Computed values

aluminum(III) oxide (No. 160), lattice parameters set to Ga₂O₃ values; HSE06; computed bandgap: 4.86 eV [measured: unstrained Al2O3 (phase not stated): band gap = 8.8 eV (direct)]
BGaP₂ (No. 26); M06-2X; computed bandgap: 3.43 eV
HfInSc₂ (No. 123); HSE06; formation enthalpy: -0.27 eV/atom
orthorhombic CZSiS; DD-RSH-CAM; computed bandgap: 3.30 eV [measured: band gap = 3.04 eV (orthorhombic, wurtzite-derived)]
Au₂Nb₂W (No. 139); PBEsol+DMFT; maximum long-time d-shell magnetic moment in the paramagnetic phase: 0.082 μ_B; largest unscreened (instantaneous) d-shell local moment: 1.741 μ_B; quasiparticle mass enhancement: 1.078
Al2PAsO8 (Cmmm); r2SCAN; computed Eg^dir: 2.695 eV
Al₂CoCu (No. 123); r2SCAN; D(E) averaged from about 0.2 eV below to about 0.2 eV above EF: 0.378 states/eV per atom; average vF: 5.611 10⁵ m/s; spin polarization near the Fermi level: -37.61 %; maximum spin magnetic moment on a single atom: 0.849 μ_B
CuIn₂PtTi₂ (No. 187); PBEsol (remark: without LO-TO splitting); highest-frequency Γ mode without LO–TO splitting: 255 cm-1